DFT results

## H<sub>2</sub>S/hydroxylated wz-ZnO(0001) with a bridging OH coverage of 5.6 nm⁻², adsorbed without dissociation, 0.92/nm²
r2SCAN+rVV10 results
remark: the slab has an unscreened polarization field; at best metastable, as a reacted form is lower in r2SCAN+rVV10; a bond of the surface opens
min. d(S–Zn), adsorbate S to surface Zn: 2.49 Å
largest change in S–H bond distance upon adsorption: 0.012 Å